With DFT-LDA, we obtain for VIr$_3$ (Pm$\bar{3}$m) an electronic density of states near the Fermi level (within about 0.4 eV) of 0.683 states/eV per atom.

With MVS, we obtain for LaAl$_4$AgS$_8$ (R3m) a harmonic mean of the directional hole effective masses of 0.899 m_0.